[r²SCAN] monoclinic scandium dioxide (ScO₂) in C2/m: clamped-ion permittivity ε∞ computed with the r2SCAN functional = 4.47
[r²SCAN] double perovskite TiZnGd₂O₆: magnetic moment per atom = 0.00 Bohr magnetons per atom
[r²SCAN+rVV10] R-3m Ba3As2O8(0001) on P63/mmc MoSe2(0001): work of separation per unit area = 0.325 J m⁻², shortest film–substrate distance = 3.60 Å, interfacial dipole energy = -0.331 eV
[r²SCAN+rVV10] tantalum diboride (0001) covered by terbium arsenide (100), lattice match 4: work of separation per unit area = 2.64 J m⁻², shortest film–substrate distance = 2.60 Å, Φ(film) − Φ(substrate) = -0.955 eV